| compound | space group | case | method | remark | result |
|---|---|---|---|---|---|
| ordered Sr₀.₅Ca₀.₅HfO₃ | I4̄2m | - | MACE-MPA-0 (machine-learned potential) | without LO-TO splitting | top zone-centre optical mode 799 cm⁻¹ |
| BiCrO₃ | R32 | - | PET-OMat-S (machine-learned potential) | - | GH 50.66 GPa; Young's modulus (Voigt–Reuss–Hill average) 135.8 GPa; elastic constant C11 229.2 GPa; elastic constant C12 130.4 GPa; elastic constant C13 107.2 GPa; elastic constant C33 162.0 GPa |
| Ag3AuI4 | P3m1 | -1.5% biaxial strain in the (0001) plane | PBE+D3(BJ) | - | out-of-plane strain ε⊥ for the (0001) orientation 1.050 % |
| LiAg3Rh2O6 | C2/m | +4.5% uniaxial strain along [001] | GGA-PBE | - | average volume per atom 12.8 Å3/atom |
| PbCO₄ | I4₁md | - | MACE-MPA-0 (machine-learned potential) | - | formation energy from the elements -1.04 eV per atom |
| ordered Ta₀.₅Nb₀.₅As₀.₅P₀.₅ | Imm2 | - | GGA-PBE | - | average volume per atom 16.8 Å3/atom |
| Mg3ZnO4 | I4/mmm | - | rigid-ion Morse (force field) | - | energy per atom referenced to the P4/mmm atomic arrangement -0.018 meV/atom |
| LiBiV₂O₇ | C2 | - | GGA-PBEsol | - | hole effective mass (harmonic mean over directions) 1.344 m_0 |